Simulation summary

3R-AgScO₂ by DFT (r2SCAN) => shear modulus G 40 GPa, Young's modulus (Y) 109 GPa
Mg6ZnMnO8 in P4/mmm by r2SCAN+U => shear modulus G 114 GPa, Young's modulus (Y) 278 GPa
Hf₂BeSi in P2₁/m by DFT (r2SCAN) => shear modulus G 111.6 GPa, Young's modulus (Y) 267 GPa
K₂AsS₃ in C2/m by DFT (r2SCAN) => shear modulus G 8 GPa, Young's modulus (Y) 21 GPa
scheelite-type BaMoO₄ by DFT (r2SCAN) => shear modulus G 26 GPa, Young's modulus (Y) 68 GPa
BaScO₃ in Pm3̄m by DFT (r2SCAN) => shear modulus G 49 GPa, Young's modulus (Y) 131 GPa
Mg4Pd3Cu in R-3m by DFT (r2SCAN) => shear modulus G 30 GPa, Young's modulus (Y) 81.1 GPa
FePd₆Bi in Fm3̄m by DFT (r2SCAN) => shear modulus G 57 GPa, Young's modulus (Y) 153 GPa
ScNi₂ in Fd3̄m by DFT (r2SCAN) => shear modulus G 67 GPa, Young's modulus (Y) 177 GPa
NaYO2 in C2/c by DFT (r2SCAN) => shear modulus G 64 GPa, Young's modulus (Y) 160 GPa
ordered Hg₀.₂Cd₀.₈S in I4̄ by r2SCAN+rVV10 => shear modulus G 15 GPa, Young's modulus (Y) 43 GPa
cubic GeV₄S₈ by DFT (r2SCAN) => shear modulus G 46 GPa, Young's modulus (Y) 111 GPa